DFT results

formula; space group; system; method; result
HfNbF3; Pmmm, no. 47; -; r2SCAN; "largest site-resolved magnetic moment 1.23 μ_B; μ_0M_s 0.00 T; magnitude of the spin polarisation P at the Fermi energy 0.0 %; energy advantage of parallel spin alignment over the best alternative arrangement -107 meV per magnetic atom"
Ba2MgZnGe2; P-4m2, no. 115; -; r2SCAN; formation energy per atom -0.6 eV/atom
SbCCl9; R3; -; r2SCAN+D4; formation energy per atom -0.6 eV/atom
La3PbN; Pm-3m, no. 221; -; PBE; net spin moment 0.0 μB/atom
OsNb4N3H2; P-6m2, no. 187; non-spin-polarized; r2SCAN; formation energy per atom -0.7 eV/atom
TaNbO5; Cc, no. 9; -; r2SCAN+rVV10; "density 7.08 g/cm³; decomposition energy ΔEd (compound minus competing phases) 0 meV atom⁻¹; atomization energy per atom 7.23 eV/atom"
NaMn3Ru3P4; P-6m2, no. 187; -; PBE; "largest site-resolved magnetic moment 2.50 μ_B; μ_0M_s 0.00 T; magnitude of the spin polarisation P at the Fermi energy 0.0 %; energy advantage of parallel spin alignment over the best alternative arrangement -24 meV per magnetic atom"
Yb3InF; Pm-3m, no. 221; -; r2SCAN; formation energy per atom -1.4 eV/atom